Calculated properties

formula & system & functional & remark & result \\
\hline
gaseous ScCl3(SMe2) & name: trichloro(dimethyl sulfide)scandium & G0W0@ωB97X-D3(BJ)//ωB97X-D3(BJ) & not checked against measurements & binding energy of occupied level 13 (counted from the highest, with levels of like energy grouped) 23.8 eV; binding energy of occupied level 14 (counted from the highest, with levels of like energy grouped) 24.1 eV; binding energy of occupied level 15 (counted from the highest, with levels of like energy grouped) 26.5 eV; binding energy of occupied level 16 (counted from the highest, with levels of like energy grouped) 39.6 eV \\
gaseous AuMe3 & name: trimethylgold & G0W0@ωB97X-D3(BJ)//ωB97X-D3(BJ) & not checked against measurements & binding energy of occupied level 13 (counted from the highest, with levels of like energy grouped) 23.1 eV \\